{"formula": "gaseous Hf(MeCp)(NMe2)3", "case": "name: tris(dimethylamido)(methylcyclopentadienyl)hafnium", "xc": "binary-encounter-Bethe (BEB) theory on Hartree-Fock orbitals with an ωB97M-V threshold", "remark": "not checked against measurements; Hartree-Fock's electronic state may differ from DFT's", "total electron-impact ionization cross section at 50 eV [Å²]": 38.3, "total electron-impact ionization cross section at 70 eV [Å²]": 40.7, "total electron-impact ionization cross section at 100 eV [Å²]": 39.8, "total electron-impact ionization cross section at 200 eV [Å²]": 31.7, "total electron-impact ionization cross section at 500 eV [Å²]": 18.6, "total electron-impact ionization cross section at 1000 eV [Å²]": 11.3}
{"formula": "gaseous Ru(PH3)", "case": "name: (phosphine)ruthenium", "xc": "binary-encounter-Bethe (BEB) theory on Hartree-Fock orbitals with an ωB97M-V threshold", "remark": "not checked against measurements; Hartree-Fock's electronic state may differ from DFT's; a species has a lower, rearranged form", "total electron-impact ionization cross section at 50 eV [Å²]": 10.1, "total electron-impact ionization cross section at 70 eV [Å²]": 10.3, "total electron-impact ionization cross section at 100 eV [Å²]": 9.73, "total electron-impact ionization cross section at 200 eV [Å²]": 7.55, "total electron-impact ionization cross section at 500 eV [Å²]": 4.39, "total electron-impact ionization cross section at 1000 eV [Å²]": 2.66}
{"formula": "gaseous AlMe(dmae)", "case": "name: (2-dimethylaminoethoxo)(methyl)aluminium", "xc": "binary-encounter-Bethe (BEB) theory on Hartree-Fock orbitals with an ωB97M-V threshold", "remark": "not checked against measurements", "total electron-impact ionization cross section at 50 eV [Å²]": 18.5, "total electron-impact ionization cross section at 70 eV [Å²]": 19.7, "total electron-impact ionization cross section at 100 eV [Å²]": 19.1, "total electron-impact ionization cross section at 200 eV [Å²]": 15.2, "total electron-impact ionization cross section at 500 eV [Å²]": 8.93, "total electron-impact ionization cross section at 1000 eV [Å²]": 5.41}
{"formula": "gaseous HfMe(NMe2)2", "case": "name: bis(dimethylamido)(methyl)hafnium", "xc": "binary-encounter-Bethe (BEB) theory on Hartree-Fock orbitals with an ωB97M-V threshold", "remark": "not checked against measurements; Hartree-Fock's electronic state may differ from DFT's", "total electron-impact ionization cross section at 50 eV [Å²]": 22.4, "total electron-impact ionization cross section at 70 eV [Å²]": 23.6, "total electron-impact ionization cross section at 100 eV [Å²]": 22.8, "total electron-impact ionization cross section at 200 eV [Å²]": 18.0, "total electron-impact ionization cross section at 500 eV [Å²]": 10.5, "total electron-impact ionization cross section at 1000 eV [Å²]": 6.37}